When YbKFr₂Cl₆ (Fm3̄m) is calculated with r2SCAN+rVV10, the hole effective density of states (Nv) at 300 K is 2.2e+20 cm⁻³, the ΔE to next VB (same spin) is 0.00 eV and the energy offset to the valence-band maximum of the other spin channel is 0.15 eV.
We ran r2SCAN+U on AlCoCa₂O₅ (P1) and found that its hole effective density of states (Nv) at 300 K is 1.3e+20 cm⁻³, its ΔE to next VB (same spin) is 0.40 eV and its energy offset to the valence-band maximum of the other spin channel is 0.20 eV.